amorphous InGaZnO_x (In/Ga/Zn molar ratio 1/2/1), O atom (of a hydroxyl; neighbours Ga at 2.03 Å (which has 5 O), Zn at 2.04 Å (4 O), In at 2.16 Å (6 O); H at 0.994 Å; 0.99 Å from the defect) at interstitial H (charge +1; as a hydroxyl; nearest metals Zn at 2.4 Å, Ga at 2.5 Å, In at 2.7 Å, Zn at 2.8 Å and Zn at 2.9 Å) by LAK ΔSCF on r2SCAN geometries (remark: a learned potential made the glass; without the cell's charged background, about 0.2 eV higher per unit of positive charge) -> O 1s core-level binding energy shift relative to the O average in the defect-free film 1.85 eV
HfO2/SiO2 on Si0.75Ge0.25(001) strained to Si, O atom (bonded to 2 Si at 1.62 to 1.66 Å with an angle of 137°; 3.0 Å from the defect's centre; 0.8 Å into the amorphous SiO2 from the Si0.75Ge0.25/SiO2 interface at the channel's lower face) at a Si dangling bond (backed by two Ge and one O) with added OH (charge 0; 0.4 Å into the amorphous SiO2 from the Si0.75Ge0.25/SiO2 interface at the channel's lower face) in a stack by PBEsol ΔSCF on HSE06 geometries (remark: atoms' shifts narrowly missed their lab check; one small model of the interface; the alloy is an ordered stand-in) -> defect-induced shift in the O 1s binding energy of the same atom 0.23 eV, O 1s binding-energy shift excluding final-state screening, vs. the same atom with no defect 0.30 eV, ΔEB^final(O 1s), screening term only, vs. the same atom without the defect -0.07 eV
amorphous ternary oxide containing indium and gallium in a mole ratio of 1 to 5, O atom (of a hydroxyl; neighbours Ga at 1.85 Å (which has 4 O), In at 2.12 Å (6 O); H at 1.019 Å; 1.02 Å from the defect) at interstitial H (charge +1; as a hydroxyl; nearest metals Ga at 2.4 Å, Ga at 2.5 Å, In at 2.5 Å, Ga at 2.7 Å and Ga at 3.3 Å) by HSE06 ΔSCF on r2SCAN geometries (remark: a learned potential made the glass; without the cell's charged background, about 0.2 eV higher per unit of positive charge) -> O 1s core-level binding energy shift relative to the O average in the defect-free film 0.69 eV
SiO₂/4H-SiC(112̄0) stack, O atom (bonded to 2 Si at 1.64 to 1.65 Å with an angle of 139°; 2.1 Å from the defect's centre; 1.1 Å into the amorphous SiO2 from the interface) at a Si vacancy (charge -2; 0.7 Å into the 4H-SiC from the interface) in a stack by PBEsol ΔSCF on HSE06 geometries (remark: atoms' shifts narrowly missed their lab check; one small model of the interface; atoms move off their sites; not converged with the cell's size) -> ΔBE(O 1s) vs. the interior mean of defect-free amorphous SiO₂ -1.40 eV, initial-state (IS) core-level shift ΔEIS of O 1s, with the mean binding energy inside the defect-free amorphous SiO₂ taken as zero -0.63 eV, ΔBE(O 1s), final-state component, w.r.t. avg. BE inside defect-free a-SiO₂ -0.77 eV
beta-gallium oxide, Be_Ga-Zr_Ga pair, charge 0, on the Ga site with 4 O at 1.84 to 1.87 Å and the Ga site with 6 O at 1.94 to 2.08 Å, atom: O with 1 Be at 1.74 Å, 1 Ga at 1.97 Å and 1 Zr at 1.97 Å, 1.7 Å from the defect by PBEsol ΔSCF on r2SCAN geometries (remark: such values missed their lab check) -> O 1s core-level shift relative to the same site in the perfect crystal -0.28 eV, O 1s core-level shift with respect to the site-averaged pristine bulk value -0.50 eV
SiO₂ on InGaZnO₄ (both amorphous), O atom (bonded to 1 N at 1.47 Å, 1 Ga at 1.93 Å and 1 In at 2.25 Å; bonded to the added N; 1.6 Å into the amorphous InGaZnO4 from the interface) at an O vacancy with added N (charge +1; 0.3 Å into the amorphous InGaZnO4 from the interface) in a stack by HSE06 ΔSCF (remark: atoms' shifts narrowly missed their lab check; one small model of the interface; includes a wider rearrangement of the stack) -> defect-induced shift in the O 1s binding energy of the same atom 1.84 eV
sinoite (disilicon dinitride oxide), N_O-N_O pair, charge +2, atom: O with 2 Si at 1.63 Å, 3.3 Å from the defect by HSE06 ΔSCF on r2SCAN geometries (remark: such values missed their lab check) -> change in oxygen 1s binding energy from its perfect-crystal value 1.19 eV
amorphous ternary oxide containing indium and zinc in a mole ratio of 2 to 1, O atom (of a hydroxyl; neighbours Zn at 2.00 Å (which has 4 O), In at 2.32 Å (6 O), In at 2.46 Å (6 O); H at 0.969 Å; 0.97 Å from the defect) at an O vacancy holding two H (charge +2; as one H on metal and a hydroxyl; the missing O was bonded to 1 In and 2 Zn; nearest metals Zn at 1.7 Å, In at 2.1 Å, Zn at 2.5 Å, In at 3.4 Å and In at 3.5 Å) by HSE06 ΔSCF on r2SCAN geometries (remark: a learned potential made the glass; without the cell's charged background, about 0.2 eV higher per unit of positive charge) -> O 1s core-level binding energy shift relative to the O average in the defect-free film 2.08 eV